{"compound": "GaAu₂MgLa", "space_group": "I4̄m2", "method": "r2SCAN", "mean Bader basin volume (La) [Å³]": 22.8, "mean Bader basin volume (Mg) [Å³]": 6.4, "mean Bader basin volume (Au) [Å³]": 30.4, "mean Bader basin volume (Ga) [Å³]": 19.6}
{"compound": "IrRb₂CsBr₆", "space_group": "Pmmn", "method": "r²SCAN+rVV10", "mean Bader basin volume (Cs) [Å³]": 38.2, "mean Bader basin volume (Rb) [Å³]": 28.9, "mean Bader basin volume (Ir) [Å³]": 16.4, "mean Bader basin volume (Br) [Å³]": 37.0}
{"compound": "IrNiSrAs₂", "space_group": "I4̄m2", "method": "r2SCAN", "mean Bader basin volume (Sr) [Å³]": 18.8, "mean Bader basin volume (Ni) [Å³]": 12.8, "mean Bader basin volume (Ir) [Å³]": 21.3, "mean Bader basin volume (As) [Å³]": 22.1}
{"compound": "Zn₄AgY₅", "space_group": "P4/mmm", "method": "r2SCAN", "mean Bader basin volume (Y) [Å³]": 17.5, "mean Bader basin volume (Ag) [Å³]": 30.3, "mean Bader basin volume (Zn) [Å³]": 27.7}
{"compound": "LiCe2O2S2", "space_group": "C2/m", "method": "r2SCAN", "mean Bader basin volume (Li) [Å³]": 3.3, "mean Bader basin volume (Ce) [Å³]": 17.6, "mean Bader basin volume (O) [Å³]": 13.0, "mean Bader basin volume (S) [Å³]": 27.8}
{"compound": "Ga₄Zn₃La", "space_group": "P4/mmm", "method": "r2SCAN", "mean Bader basin volume (La) [Å³]": 23.0, "mean Bader basin volume (Zn) [Å³]": 17.0, "mean Bader basin volume (Ga) [Å³]": 19.0}
{"compound": "GaZn₂Zr₃", "space_group": "Cmmm", "method": "r2SCAN", "mean Bader basin volume (Zr) [Å³]": 16.7, "mean Bader basin volume (Zn) [Å³]": 19.3, "mean Bader basin volume (Ga) [Å³]": 21.9}
{"compound": "ZnGdCsPo₃", "space_group": "Cmcm", "method": "r²SCAN+rVV10", "mean Bader basin volume (Cs) [Å³]": 39.6, "mean Bader basin volume (Gd) [Å³]": 19.4, "mean Bader basin volume (Zn) [Å³]": 18.2, "mean Bader basin volume (Po) [Å³]": 50.4}
{"compound": "Sr3Ag9In2", "space_group": "Immm", "method": "r2SCAN", "mean Bader basin volume (Sr) [Å³]": 19.8, "mean Bader basin volume (Ag) [Å³]": 24.4, "mean Bader basin volume (In) [Å³]": 24.3}
{"compound": "KLa2AgS4", "space_group": "Cmcm", "method": "r²SCAN+rVV10", "mean Bader basin volume (K) [Å³]": 21.6, "mean Bader basin volume (Ag) [Å³]": 20.5, "mean Bader basin volume (La) [Å³]": 21.1, "mean Bader basin volume (S) [Å³]": 32.1}
{"compound": "Ga₄PdRhSc₂", "space_group": "Amm2", "method": "r2SCAN", "mean Bader basin volume (Sc) [Å³]": 11.5, "mean Bader basin volume (Rh) [Å³]": 21.5, "mean Bader basin volume (Pd) [Å³]": 21.1, "mean Bader basin volume (Ga) [Å³]": 16.9}
{"compound": "Au₂IrSc₄", "space_group": "R3̄m", "method": "r2SCAN", "mean Bader basin volume (Sc) [Å³]": 11.8, "mean Bader basin volume (Ir) [Å³]": 27.1, "mean Bader basin volume (Au) [Å³]": 34.2}
{"compound": "Sr₃Se₂O₆Cl₂", "space_group": "C2", "method": "r2SCAN", "mean Bader basin volume (Sr) [Å³]": 17.3, "mean Bader basin volume (Se) [Å³]": 16.3, "mean Bader basin volume (Cl) [Å³]": 32.6, "mean Bader basin volume (O) [Å³]": 15.5}
{"compound": "Fr2AgI5", "space_group": "Fmmm", "method": "r²SCAN+rVV10", "mean Bader basin volume (Fr) [Å³]": 45.2, "mean Bader basin volume (Ag) [Å³]": 28.9, "mean Bader basin volume (I) [Å³]": 51.4}
{"compound": "MnNi3", "space_group": "Pmmn", "method": "r2SCAN", "mean Bader basin volume (Mn) [Å³]": 10.2, "mean Bader basin volume (Ni) [Å³]": 11.6}
{"compound": "Ba2Si3O8", "space_group": "P21", "method": "r2SCAN", "mean Bader basin volume (Ba) [Å³]": 25.6, "mean Bader basin volume (Si) [Å³]": 2.8, "mean Bader basin volume (O) [Å³]": 17.9}